First-principles data

F-doped 2H-WS2 (P63/mmc) with 2.08% of S sites substituted (7.7×10²⁰ cm⁻³) (bulk vdW solid, neutral dopant array, undoped-host lattice parameters from r2SCAN+rVV10, site point group m, SOC off) was studied in TASK on r2SCAN+rVV10 geometries (remark: not checked against measurements; another form is close in energy, and other methods may prefer it), where its F contribution to the conduction band minimum equals 0.5 % and its conduction band edge spin splitting (minority minus majority) equals -0.007 eV.